First-principles data

Formula, Symmetry, Functional, Result
Pd1 Sc3 Sn3, "C2/m, monoclinic", r2SCAN meta-GGA, real dielectric function ε_1(633 nm) 3.3; imaginary permittivity ε″ at 633 nm 15
Ac1 Rb2 Se4 Y1, "P2/m, monoclinic", r2SCAN+rVV10, n-type DOS effective mass 0.86 mₑ; effective conduction band density of states (300 K) 2e+19 per cm³; CB1–CB2 separation 0.06 eV; hole mass 0.95 mₑ; hole density-of-states effective mass 1.3 mₑ; effective density of states in the valence band at room temperature 3.6e+19 per cm³